* ZrMoPd6 (I41/amd): r²SCAN (remark: the magnetic order is undecided) largest atom-resolved magnetic moment 0.33 Bohr magnetons, magnetisation μ_0M 0.00 T, spin polarization ratio at the Fermi energy (absolute value) 0.0 %, magnetic energy difference ΔE = E_other − E_FM (lowest-energy other order) -3 meV per magnetic atom